Q: What does SevenNet-l3i5 (machine-learned potential) give for Pb2STe in R3m (+1% (0001) biaxial strain)?
A: The volume per atom is 31.3 Å3/atom.

Q: What does r²SCAN give for ZrWCr4 in Pmma (remark: doubtful: it includes the strain energy of another functional's geometry)?
A: The enthalpy of formation is 0.24 eV atom⁻¹.

Task: estimate the SevenNet-l3i5 (machine-learned potential) result for FeNi2Co9N3 in P-3m1.
Answer: volume per atom 10.3 Å3/atom

Q: What does GGA-PBEsol give for LiYbTe2 in R-3m?
A: The static k value is 19.9.